First-principles data

Formula & Symmetry & Case & Method & Isotropic ¹¹B hyperfine coupling a [MHz] & Axial ¹¹B hyperfine coupling b (A∥ = a + 2b) [MHz] & Quadrupole coupling eQVzz/h of ¹¹B [MHz] & Net spin on the atom (in its Voronoi cell) [electrons] \\
\hline
BN & #216 & N antisite on the B site, charge -1, spin 1/2, about Cs symmetry, nucleus: B with 4 N at 1.48 to 1.58 Å, 1.48 Å from the atom with the most spin, mean of 2 alike & PBEsol on HSE06 geometries & -9.81 & 1.97 & -0.75 & 0.006 \\